Task: estimate the rev-vdW-DF2 result for Al(CH3CH(CH2)CH3)3 adsorbed on Al/Ni-terminated NiAl(110) precovered with 1.2 acac per nm² (1.64 nm² cell, acac: acetylacetonate).
Answer: closest Al(ads)–Ni(surf) contact 2.45 angstrom, nearest-neighbor distance from adsorbate Al to surface Al 2.87 angstrom, closest C(ads)–Al(surf) contact 2.12 angstrom, largest Al-C bond length inside the adsorbate 2.52 angstrom and longest carbon-carbon bond length in the adsorbate 1.54 angstrom